Simulation summary

DFT (r2SCAN) run on Sc5CoPt4 in P4/mmm finished: logarithmic volume derivative of the magnetic moment = 1.27, bulk modulus (K) = 139 GPa
r2SCAN+rVV10 run on Cs3BaSr2Br9 in P-3m1 finished: E(VB) − E(VB−1) = 0.00 eV
DFT (r2SCAN) run on BaMnAgAs2 in I-4m2 finished: modulus of the manganese nuclear quadrupole coupling e²Qq/h = 12.1 MHz, highest ν_NQR(Mn) = 3.63 MHz, Ag-site Vzz = 2.50 ×10²¹ V/m², η of the EFG at Ag = 0.00, As-site Vzz = -4.78 ×10²¹ V/m², η of the EFG at As = 0.36
DFT (r2SCAN) run on Ca6Ga2NF in Fm-3m finished: mean Bader effective charge QB of Ca = 1.31 e, mean Bader effective charge QB of Ga = -2.44 e, mean Bader effective charge QB of N = -2.04 e, mean Bader effective charge QB of F = -0.94 e
DFT (r2SCAN) run on AgAu2Zn in Immm finished: mean Bader effective charge QB of Ag = 0.11 e, mean Bader effective charge QB of Au = -0.35 e, mean Bader effective charge QB of Zn = 0.59 e
r2SCAN+rVV10 run on Tl2HfI5Br in I4mm finished: energy above the convex hull = 44 meV per atom, cohesive energy of the solid = 3.20 eV/atom, D_calc = 6.18 g/cm^3, energy of formation including the spin-orbit interaction = -0.907 eV/atom
DFT (r2SCAN) run on Sc6GaS5 in C2/m finished: mean Bader effective charge QB of Sc = 1.62 e, mean Bader effective charge QB of Ga = -1.88 e, mean Bader effective charge QB of S = -1.57 e
DFT (r2SCAN) run on La2PtAu in P21/m finished: volume-normalised absorption cross-section of a small spherical particle in water over 400–700 nm = 23 μm²/μm³, volume-normalised absorption cross-section of a small spherical particle in water over 700–1350 nm = 7.2 μm²/μm³
DFT (r2SCAN) run on CaGaIO6 in P-31c finished: modulus of the gallium nuclear quadrupole coupling e²Qq/h = 9.31 MHz, highest ν_NQR(Ga) = 4.65 MHz, I-site Vzz = 1.83 ×10²¹ V/m², η of the EFG at I = 0.00, modulus of the iodine nuclear quadrupole coupling e²Qq/h = 30.5 MHz, highest ν_NQR(I) = 9.15 MHz
DFT (r2SCAN) run on Dy2Ru3Ga9 in Cmcm finished: formation energy from the elements = -0.59 eV/atom
DFT (r2SCAN) run on Ni7GaAs2 in I4/mmm finished: spectral width of the indefinite-permittivity range = 0.00 eV, average interband ε₂ between 800 and 2500 nm = 47
DFT (r2SCAN) run on ScIrPdGa in F-43m finished: electronic density of states N(EF) with SO coupling = 0.54 per eV per atom